Simulation summary

PBEsol ΔSCF on r2SCAN+rVV10 geometries gives an O atom (in Cl2HO3Si; bonded to H and O; accepting an H bond from O, donating an H bond to O) of the adsorbed product of the step O-SiHCl2* + O3 → O-SiCl2(OOOH)* (earlier: SiHCl3 binds at O-H and loses Cl as HCl) on (101) surface of α-cristobalite SiO₂ with a single-silanol density of 4.9 nm⁻² (adsorbed at an areal density of 0.61/nm²) (remark: its lab check passed, but had no case like this; the product may have lower forms; less sure, as electrons probably drifted into a level that the hole pulls down) a binding energy E_b of the oxygen 1s level with respect to the vacuum level of the surface without adsorbates (calibrated to one measured line) of 539.68 eV and a ΔE_B(O 1s) relative to the substrate line of 1.74 eV. HSE06 ΔSCF on r2SCAN+rVV10 geometries gives a surface O atom (bonded to H and Zr, and to Ga of the adsorbate; 0.9 Å above the adsorbate-free surface's top heavy atom) beside intact adsorbed GaEt3 on ZrO₂(1̄11) (monoclinic, hydroxylated, bridging OH at 4.5 nm⁻²) (adsorbed at an areal density of 0.75/nm²) (remark: its lab check passed, but had no case like this; a bond of the surface opens) a binding energy E_b of the oxygen 1s level with respect to the vacuum level of the surface without adsorbates (calibrated to one measured line) of 535.95 eV and a ΔE_B(O 1s) relative to the substrate line of 1.32 eV. r2SCAN ΔSCF on r2SCAN+rVV10 geometries gives a surface O atom (bonded to 2 Ti, and to Si of the adsorbate; 0.7 Å below the adsorbate-free surface's top heavy atom) beside intact adsorbed Si(nPr)Cl3 on TiO₂(001) (anatase, hydroxylated, terminal OH at 4.7 nm⁻²) (adsorbed at an areal density of 0.78/nm²) (remark: its lab check passed, but had no case like this; the real surface's full reconstruction is left out) a binding energy E_b of the oxygen 1s level with respect to the vacuum level of the surface without adsorbates (calibrated to one measured line) of 536.70 eV, a ΔE_B(O 1s) relative to the substrate line of 1.05 eV, an O 1s XPS shift due to initial-state effects, measured from the substrate's own peak of 0.30 eV and an O 1s final-state shift vs. the substrate line of 0.75 eV. r2SCAN ΔSCF on r2SCAN+rVV10 geometries predicts that a surface O atom (bonded to 3 Hf, and to Hf of the adsorbate; 1.3 Å below the adsorbate-free surface's top heavy atom) beside the adsorbed product of the step Hf(NMe2)3* → Hf(NMe2)2* + NMe2* (earlier: Hf(NMe2)4 dissociates at its bond to NMe2) on bare m-HfO₂(1̄11) surface (adsorbed at an areal density of 0.76/nm²) (remark: its lab check passed, but had no case like this; the product may have lower forms) has a binding energy E_b of the oxygen 1s level with respect to the vacuum level of the surface without adsorbates (calibrated to one measured line) of 535.13 eV, a ΔE_B(O 1s) relative to the substrate line of -0.35 eV, an O 1s XPS shift due to initial-state effects, measured from the substrate's own peak of -0.38 eV and an O 1s final-state shift vs. the substrate line of 0.03 eV. HSE06 ΔSCF on r2SCAN+rVV10 geometries gives a surface O atom (bonded to 3 Al; accepting an H bond from O; 2.9 Å below the adsorbate-free surface's top heavy atom) beside intact adsorbed W(CO)6 on Al₂O₃ (amorphous, 7.2 surface OH per nm²) (adsorbed at an areal density of 0.90/nm²) (remark: its lab check passed, but had no case like this; one small patch, and a learned potential made the glass; the surface is metastable, as it has a lower form; a bond of the surface opens) a binding energy E_b of the oxygen 1s level with respect to the vacuum level of the surface without adsorbates (calibrated to one measured line) of 535.75 eV and a ΔE_B(O 1s) relative to the substrate line of -0.24 eV. HSE06 ΔSCF on r2SCAN+rVV10 geometries gives an O atom (in CH2O; bonded to C, and to Si of the surface) of reacted HCHO (inserted into a surface Si-Si bond) on Si(100)-(2×1), with one OH and one H on each dimer, and every OH on the same side of the row (coverage 0.85 per nm²) (remark: the surface is metastable, as it has a lower form; other products may be lower) a binding energy E_b of the oxygen 1s level with respect to the vacuum level of the surface without adsorbates (calibrated to one measured line) of 536.23 eV. r2SCAN ΔSCF on r2SCAN+rVV10 geometries gives a surface O atom (bonded to H and 3 Zn; donating an H bond to O; 1.7 Å below the adsorbate-free surface's top heavy atom) beside reacted acetic acid (split into C2H3O2 (on Zn) and H (on O)) on hydroxylated wurtzite ZnO(10-10), with 3.0 terminal OH, 3.0 bridging OH and 3.0 H2O per nm² (coverage 0.75 per nm²) (remark: other products may be lower) a binding energy E_b of the oxygen 1s level with respect to the vacuum level of the surface without adsorbates (calibrated to one measured line) of 536.42 eV, a ΔE_B(O 1s) relative to the substrate line of 1.47 eV, an O 1s XPS shift due to initial-state effects, measured from the substrate's own peak of 0.69 eV and an O 1s final-state shift vs. the substrate line of 0.78 eV. r2SCAN ΔSCF on r2SCAN+rVV10 geometries predicts that a surface O atom (bonded to H and 2 La; donating an H bond to S; 0.1 Å below the adsorbate-free surface's top heavy atom; one of 2 alike) beside reacted H2S (split into SH (on La) and H (on O)) on hydroxylated hexagonal La2O3(0001), with 10.0 OH per nm² (coverage 0.83 per nm²) (remark: its lab check passed, but had no case like this; one of several forms of this termination; the surface is metastable, as it has a lower form; other products may be lower; a little less sure, as it converged slowly) has a binding energy E_b of the oxygen 1s level with respect to the vacuum level of the surface without adsorbates (calibrated to one measured line) of 533.59 eV. r2SCAN ΔSCF on r2SCAN+rVV10 geometries gives a surface O atom (bonded to Ga, and to Zr of the adsorbate; 0.3 Å below the adsorbate-free surface's top heavy atom) beside the adsorbed product of the step O-H* + O-Zr(C5H5)(NMe2)2* → (O)2Zr(C5H5)(NMe2)* + HNMe2 (earlier: ZrCp(NMe2)3 binds at O-H and loses NMe2 as HNMe2) on InGaZnO₄ (amorphous, 6.9 surface OH per nm²) (adsorbed at an areal density of 0.86/nm²) (remark: its lab check passed, but had no case like this; one small patch, and a learned potential made the glass; the surface is metastable, as it has a lower form; the product may have lower forms) a binding energy E_b of the oxygen 1s level with respect to the vacuum level of the surface without adsorbates (calibrated to one measured line) of 534.47 eV, a ΔE_B(O 1s) relative to the substrate line of -0.08 eV, an O 1s XPS shift due to initial-state effects, measured from the substrate's own peak of -0.22 eV and an O 1s final-state shift vs. the substrate line of 0.14 eV.